Compound	System	Theory	Remark	⁶⁷Zn quadrupole coupling constant (C_Q) [MHz]
amorphous InGaZnO4 generated with a cooling rate of 270 K/ps	Zn atom (bonded to 3 O and 1 H; to 4 O without the defect; 1.86 Å from the defect) at an O vacancy holding one H (charge +1; as H on metal; the missing O was bonded to 1 Ga and 3 Zn; nearest metals Ga at 1.8 Å, Zn at 2.1 Å, Zn at 2.3 Å, Zn at 2.8 Å and Zn at 2.9 Å)	HSE06 on r2SCAN geometries	such values missed their lab check; a learned potential made the glass	35.4